We ran HSE06 on r²SCAN geometries on an O atom (bonded to 2 In, 1 Ga and 1 Zn; 3.57 Å from the defect) at an O vacancy (charge 0; the missing O was bonded to 2 In and 2 Ga; nearest metals Ga at 1.7 Å, In at 1.8 Å, In at 2.4 Å, Ga at 2.5 Å and In at 3.3 Å) in a-InGaZnO₄ at a low density of 5.53 g/cm³ (remark: such values missed their lab check; a learned potential made the glass) and found that its ¹⁷O quadrupole coupling constant (C_Q) is 3.89 MHz.